## Cu2MoSe4 in P-42m
DD-r2SCANH with spin-orbit coupling results
excess of the least direct gap over the band gap by DD-r2SCANH: 0.47 eV

## Ba1 In2 Mg2 N4 in No. 164
r2SCAN results
shear modulus: 65.3 GPa
Young's modulus: 164 GPa